* Mo/Pt(100) (single adatom): transition-state theory on RPBE with r2SCAN+rVV10's prefactor (remark: the same calculation in r2SCAN+rVV10 missed its lab check on barriers; the adatom is metastable, as it's lower once it enters or rearranges the surface) rate per path of hopping in the easiest direction (25 °C) 1.7e-16 s⁻¹, rate per path of hopping in the easiest direction (100 °C) 9.1e-11 s⁻¹, rate per path of hopping in the easiest direction (250 °C) 0.00030 s⁻¹, rate per path of hopping in the easiest direction (400 °C) 1.3 s⁻¹
* the aqueous conversion of [Ca(C2H3O2)(H2O)6]⁺ (dodecahedral, singlet, ligand bound by 2 carboxyl O) to [Ca(C2H3O2)(H2O)5]⁺ (pentagonal bipyramidal, singlet, ligand bound by 2 carboxyl O), balanced by liquid water; ligand, in any protonation state: acetate: LC-ωPBE-D3(BJ)/SMD//B3LYP-D4 with no outer waters (remark: not checked against measurements) standard Gibbs energy change at 25 °C -8.8 kJ/mol
* Gd,Ge-codoped polar orthorhombic (Pca2_1) ZrO2 with Gd on 6.25% and Ge on 3.12% of the cation sites and compensating vacancies on 1.56% of the O sites, σ = 0, one Zr29Gd2GeO63 SQS supercell, coherent polarization reversal with polar/spacer layer exchange: DFT-r2SCAN (remark: the same calculation in r2SCAN+rVV10 missed its lab check; real films switch at far lower fields) intrinsic coercive field from the path's steepest slope (forward) 7.3 MV/cm, intrinsic coercive field from the path's steepest slope (backward) 4.7 MV/cm
* 2H-MoS2 (P63/mmc, no. 194), copper at the molybdenum position: DD-RSH-CAM (remark: this charge state isn't settled) distance from the Cu atom to its nearest neighbour, S (charge 0) 2.31 Å, displacement of the Cu atom from the lattice site (charge 0) 0.37 Å, distance from the Cu atom to its nearest neighbour, S (charge -1) 2.32 Å, displacement of the Cu atom from the lattice site (charge -1) 0.36 Å, distance from the Cu atom to its nearest neighbour, S (charge -2) 2.33 Å, displacement of the Cu atom from the lattice site (charge -2) 0.29 Å
* amorphous WO3 with 4.1 × 10¹⁴ OH/cm² (model of W native oxide), reaction O-H* + MoCl5 → O-MoCl4* + HCl at a full inhibitor layer of (dimethylamino)trimethylsilane (bound by SiMe3(NMe2) + H* → SiC3H9* + C2H7N; 2.7 per nm²), less one molecule per cell,, 10 Pa gas pressure, 1.46 nm² cell: transition-state theory on optB88-vdW//r2SCAN+rVV10 (remark: not checked against measurements; from a constrained structure, not a true saddle; may be too low, as electrons probably enter the slab's coarsely sampled conduction band; one patch of a glass that a learned potential made; with estimated vibrations) Arrhenius activation energy of the reaction from the adsorbed state (400 °C) 1.51 eV, log10 of the rate constant of the reaction from the adsorbed state in s⁻¹ (400 °C) 1.9, log10 of the reaction probability per collision (400 °C) -8.7
* N_O in amorphous In-Ga oxide (In:Ga = 3:1), arithmetic mean of 3 sites, each with 1 In and 2 Ga adjacent to the replaced O atom: DFT-HSE06 (remark: a learned potential made the glass; not checked against measurements, and a related check on crystals missed) reaction energy of filling the O vacancy (negative if favourable) (from ½N2, charge +2 when empty and -1 when filled, Fermi level at the conduction band minimum) 1.14 eV
* Rh2Si (Pnma, no. 62), rhodium monovacancy, Rh 4c site with nearest-neighbor Si at 2.47 Å: r2SCAN + dilute-defect thermodynamics (remark: not checked against measurements) effective formation energy at low temperature (stoichiometric crystal) 1.42 eV
* the gas-phase reaction AlCl2(OSiMe3) → AlCl2 + OSiMe3: a collision-limit estimate on PBE0-D3(BJ) (remark: not checked against measurements) log10 of an upper bound on the high-pressure rate constant in s⁻¹ (200 °C) -38.9, log10 of an upper bound on the high-pressure rate constant in s⁻¹ (300 °C) -28.7, log10 of an upper bound on the high-pressure rate constant in s⁻¹ (400 °C) -21.6